Compound  Space group  Case  Method  d_min(Cr–S), q = +1 [Å]  Chromium displacement from the lattice site in the +1 charge state [Å]  d_min(Cr–S), q = 0 [Å]  Chromium displacement from the lattice site in the 0 charge state [Å]  d_min(Cr–S), q = -1 [Å]  Chromium displacement from the lattice site in the -1 charge state [Å]
ordered ZnSe0.25S0.75  P-43m, cubic  Cr substitutional on Zn (CrZn), alloy with an ordered atomic arrangement  DFT (r2SCAN)  2.32  0.13  2.38  0.11  2.41  0.22